According to DFT (r2SCAN), cubic Sc₆Ge₂VS₆ (space group Fm-3m, no. 225) has a formation energy from the elements of -1.76 eV per atom. At the HSE06+D3 level, tetragonal Mg₂TiSnAs₄ (space group I-42m, no. 121) shows a formation energy from the elements of -0.36 eV per atom.